isolated V⁰–Ta⁰ atom pair, lowest-energy state found, zero impact parameter, as a function of c.m. collision energy
functional: scalar-relativistic Hartree-Fock
remark: not checked against measurements
r_min(E = 300 eV): 0.838 Å
r_min(E = 1000 eV): 0.623 Å
r_min(E = 3000 eV): 0.4475 Å

an isolated pair of neutral Na and Tc atoms, lowest electronic state found, head-on collision, by centre-of-mass energy
functional: scalar-relativistic Hartree-Fock
remark: not checked against measurements
r_min(E = 3 eV): 2.005 Å
r_min(E = 10 eV): 1.592 Å
r_min(E = 30 eV): 1.280 Å
r_min(E = 100 eV): 0.966 Å
r_min(E = 300 eV): 0.704 Å
r_min(E = 1000 eV): 0.4914 Å

isolated Li⁰–Mo⁰ atom pair, lowest-energy state found, zero impact parameter, as a function of c.m. collision energy
functional: scalar-relativistic PBE0
remark: not checked against measurements
r_min(E = 1000 eV): 0.3164 Å
r_min(E = 3000 eV): 0.1823 Å

isolated Si⁰–Ag⁰ atom pair, lowest-energy state found, zero impact parameter, as a function of c.m. collision energy
functional: scalar-relativistic MP2
remark: not checked against measurements
r_min(E = 3000 eV): 0.364 Å